LAK on r2SCAN geometries predicts that an O atom (bonded to 3 In and 1 Zn; 2.99 Å from the defect) at interstitial H (charge +1; as a hydroxyl; nearest metals Zn at 2.2 Å, Zn at 2.4 Å, Zn at 2.7 Å, In at 2.7 Å and In at 2.9 Å) in amorphous InGaZnO4 (remark: such values missed their lab check; a learned potential made the glass) has a NQCC C_Q for ¹⁷O of -2.63 MHz.

HSE06-D3(BJ)//r2SCAN+rVV10 gives the reaction N-H* + MoCp2H2 → N-MoH(C5H5)2* + H2 (MoCp2H2 = bis(cyclopentadienyl)dihydridomolybdenum) at a full inhibitor layer of acetylacetone (enol) (bound by Hacac + NH2* → C5H7O2* + NH3; 3.4 per nm²) on amorphous Si3N4 with surface densities of 4.3 NH2 and 4.3 NH per nm² (cell footprint 1.16 nm²) (remark: not checked against measurements; from a constrained structure, not a true saddle; its edge-sharing tetrahedra may be unusually reactive; its electronic state is in doubt; one patch of a glass that a learned potential made; the slab has a lower form) a ΔE‡ relative to the separated reactants of 6.05 eV, an activation barrier from the adsorbed state of 6.75 eV and an inhibitor-induced shift in transition-state energy (inhibited minus uninhibited surface, each at its best site) of 4.23 eV.

HSE06 hybrid DFT gives an interstitial Mg atom in monoclinic hafnium oxide in P2_1/c (remark: the guest may have taken a host atom's site; this charge state isn't settled) a shortest Mg–O bond length, q = -2 of 1.93 Å.

LAK on r2SCAN geometries predicts that an O atom (neighbours Zn at 1.97 Å (which has 4 O), Zn at 2.03 Å (5 O), In at 2.16 Å (6 O), In at 2.17 Å (6 O); 2.36 Å from the defect) at interstitial H (charge 0; as H on metal; nearest metals Zn at 1.8 Å, Zn at 1.9 Å, Zn at 2.4 Å, In at 2.6 Å and In at 2.9 Å) in a-InZnO (In:Zn = 2:1) (remark: a learned potential made the glass; the structure isn't a minimum in HSE06; this form is never the stable one in HSE06) has an A_iso(¹⁷O) of -25.7 MHz, a smallest-magnitude principal value of the ¹⁷O hyperfine tensor of -12.5 MHz, a principal ¹⁷O HFCC (middle in magnitude) of -12.6 MHz and a ¹⁷O hyperfine tensor eigenvalue of greatest magnitude of -51.8 MHz.